Simulation summary

interstitial O near the interface of Al2O3 on Al0.25Ga0.75N(0001), 3.8 Å into the amorphous Al2O3 from interface 1, the Ga face, (0001), of Al0.25Ga0.75N against Al2O3, bonded to 2 Al + 1 O at charge 0, bonded to 3 Al at charge -2 by HSE06 (remark: one site in one model; a metastable level; this method missed its lab check; includes rebonding) → vertical charge transition level above the Al0.25Ga0.75N VBM (charge -1 → -2) 3.78 eV, reorganization energy in the final charge state, q = -1 → -2 2.38 eV, total mass-weighted displacement, -1/-2 5.5 amu^½ Å